Calculated properties

According to DFT-r2SCAN, the Mn_{i} defect in 4H-CSi has a Bader charge of the Mn atom (defect charge +2) of 0.57 e, a Bader charge of the Mn atom (defect charge +1) of 0.26 e, a Bader charge of the Mn atom (defect charge 0) of 0.34 e and a Bader charge of the Mn atom (defect charge -1) of -0.03 e.
At the DFT-HSE06 level, Mn substitution at W paired with a neighbouring H adatom, free-standing 2D 2H-WS2 (remark: such sites, shapes and spins missed their lab check) shows a Bader charge of the Mn atom (charge 0) of 1.12 e, a distance from the H atom to its nearest neighbour, S (charge 0) of 1.35 Å, a height of the H atom above the sheet's outer atomic plane (charge 0) of 1.11 Å, a Bader charge of the H atom (charge 0) of 0.03 e, a net spin moment (charge -1) of 3 μB and a distance from the Mn atom to its nearest neighbour, S (charge -1) of 2.28 Å.